| crystal | system | functional | remark | result |
|---|---|---|---|---|
| amorphous phase of Al$_{2}$SiO$_{5}$ | reaction Al-O + H2 → Al-H + H-O of one molecule with one Al-O bond, at one 1.87 Å bond picked as typical, with the attacked Al bonded to 5 O, and the leaving O to 4 Al at angles of 84°, 123° and 138° to the bond | transition-state theory on r2SCAN+rVV10 | not checked against measurements; a learned potential made the glass; may be several orders of magnitude too high; the search is unsure in glasses with a metal; no tunnelling or back reaction | decadic logarithm of the rate coefficient in s⁻¹ for a molecule in the site neighbouring the bond at 25 °C -31.5; reaction rate per bond at 25 °C in equilibrium with a gas reservoir at 1 bar (log10 of the value in s⁻¹) -43.3 |
| N out-diffusion at the stepped Ir(211) surface | the most weakly bound atom of an adsorbed layer of 9.6 N atoms/nm² (7 per cell), with the others left on the surface, from its most stable site 2.15 to 4.3 Å deep to that up to 2.15 Å deep | r2SCAN+rVV10 + harmonic transition-state theory on rescaled rev-vdW-DF2 geometries and vibrations | not checked against measurements | common logarithm of the first-order rate constant (s⁻¹) at 200 °C -1.8; common logarithm of the first-order rate constant (s⁻¹) at 300 °C 0.8; common logarithm of the first-order rate constant (s⁻¹) at 400 °C 2.7 |